Simulation summary

When triclinic NbO$_{12}$Y$_5$Zr (P1) is calculated with r2SCAN meta-GGA, the formation energy is -3.74 eV per atom.
We ran r2SCAN+rVV10 on trigonal GeInTe$_3$ (P$\bar{3}$1m) and found that its volume is 32.1 Å³ per atom.